{"formula": "adsorbate-free Ir(111)", "case": "surface Ir atom (bonded to 9 Ir, and to Hf of the adsorbate; 0.1 Å above the adsorbate-free surface's top heavy atom; one of 2 alike) beside intact adsorbed HfCp(NMe2)3, 0.98 nm⁻² coverage", "xc": "PBEsol ΔSCF on r2SCAN+rVV10 geometries", "remark": "its lab check passed, but had no case like this; partly dissociated, with a bond stretched by over 18%", "core-level Ir 4f7/2 binding energy (from the Fermi level, calibrated to one measured line) [eV]": 60.30, "core-level Ir 4f7/2 binding-energy shift (relative to the substrate's own line) [eV]": -0.50}
{"formula": "bare Ta(110) substrate", "case": "ordered monolayer of the sulfonic acid C4H10O3S (R-SO3H → RSO3* + ½ H2, R = butyl), grafting density 4.35 molecules/nm², 1 per simulation cell", "xc": "optB88-vdW on rev-vdW-DF2 geometries", "remark": "this kind of calculation missed its lab check; such changes were mostly too negative; noisy by about 0.05 eV; its size may be too small, as electrons can leak through the layer", "change in work function on coating [eV]": -3.42}
{"formula": "the reaction Si2Cl6* → 2 SiCl3* on Si-terminated NiSi2(111) precovered with 5.2 CO per nm²", "case": "1.15 nm² cell", "xc": "harmonic transition-state theory on rev-vdW-DF2", "remark": "this method missed its lab check on clean surfaces' barriers; only an estimate, as no saddle converged; may be too fast, as any rise to the separated fragments isn't counted", "log10 of the forward rate constant in s⁻¹ (200 °C)": 0.3, "log10 of the forward rate constant in s⁻¹ (300 °C)": 2.4, "log10 of the forward rate constant in s⁻¹ (400 °C)": 3.8, "log10 of the reaction probability per collision from the gas (300 °C, if the layer doesn't block it)": -9.7}
{"formula": "GaN", "case": "defect pair of a substitutional In impurity at the Ga site and a H interstitial defect, charge -1, atom: Ga with 1 H at 1.84 Å and 4 N at 1.95 to 2.01 Å, 1.8 Å from the defect", "xc": "r²SCAN", "Bader charge of Ga (ground state) [e]": 1.63, "change in the Bader charge of Ga (from the perfect crystal) [e]": 0.02}